Simulation summary

trigonal AlGa2BSb4 [P3m1], +2% biaxial strain in the (0001) plane
functional: OFR2
density of electronic states g(E) within roughly 0.2 eV on either side of the Fermi level: 0.049 states/eV per atom
strain energy E_s: 7.294 meV per atom
mean biaxial stress (tension positive): 2.425 GPa

orthorhombic NiPdGeSi [Pmn2_1]
functional: DFT (PBEsol)
remark: doubtful
density of electronic states g(E) within roughly 0.2 eV on either side of the Fermi level: 0.257 states/eV per atom

La3AuAl3Si2 [P-62m]
functional: hybrid DFT (HSE06)
density of electronic states g(E) within roughly 0.2 eV on either side of the Fermi level: 0.387 states/eV per atom

tetragonal VO (vanadium monoxide) [P4/nmm], +1.5% shear strain between [100] and [001]
functional: HSEsol
density of electronic states g(E) within roughly 0.2 eV on either side of the Fermi level: 0.426 states/eV per atom
avg. Fermi velocity v_F: 4.215 10⁵ m/s
strain energy E_s: -3.118 meV per atom
σ_shear: -7.449 GPa

rock-salt scandium monosulfide [Fm-3m], -2.25% uniaxial strain along [001], other dimensions held
functional: rev-vdW-DF2
density of electronic states g(E) within roughly 0.2 eV on either side of the Fermi level: 0.500 states/eV per atom
avg. Fermi velocity v_F: 7.549 10⁵ m/s
strain energy E_s: 8.139 meV per atom
uniaxial normal stress (compression negative): -7.039 GPa

tetragonal AlIn2Sc [P4/mmm]
functional: DFT (r2SCAN)
density of electronic states g(E) within roughly 0.2 eV on either side of the Fermi level: 0.425 states/eV per atom
orientationally averaged unscreened plasma frequency: 5.874 eV
in-plane Drude plasma frequency: 5.991 eV
Drude plasma energy ħω_p along the c axis: 5.631 eV
directionally averaged resistivity–mean free path product: 12.65 10⁻¹⁶ Ω m²
ρλ perpendicular to the c-axis: 12.14 10⁻¹⁶ Ω m²

orthorhombic NbTaHfC3 [Imm2], -0.5% uniaxial strain along [100]
functional: BEEF-vdW
density of electronic states g(E) within roughly 0.2 eV on either side of the Fermi level: 0.300 states/eV per atom

Ag5Ge [C2/m]
functional: BEEF-vdW
density of electronic states g(E) within roughly 0.2 eV on either side of the Fermi level: 0.324 states/eV per atom

orthorhombic CoLaSi2 [Cmcm]
functional: AM05+SOC
density of electronic states g(E) within roughly 0.2 eV on either side of the Fermi level: 0.608 states/eV per atom
maximum atom-resolved spin moment: 0.398 Bohr magnetons
largest absolute orbital contribution to an atom's magnetic moment: 0.023 Bohr magnetons

orthorhombic tungsten phosphide, +1.5% biaxial strain in the (001) plane
functional: vdW-DF3-opt2
density of electronic states g(E) within roughly 0.2 eV on either side of the Fermi level: 0.431 states/eV per atom
strain energy E_s: 5.489 meV per atom
mean biaxial stress (tension positive): 4.366 GPa

tetragonal Zn2IrSc [I4/mmm]
functional: r²SCAN+SOC
density of electronic states g(E) within roughly 0.2 eV on either side of the Fermi level: 0.328 states/eV per atom
avg. Fermi velocity v_F: 6.809 10⁵ m/s

tetragonal GaZnNiCo [I-4m2]
functional: DFT (PBEsol)
density of electronic states g(E) within roughly 0.2 eV on either side of the Fermi level: 0.651 states/eV per atom
avg. Fermi velocity v_F: 3.430 10⁵ m/s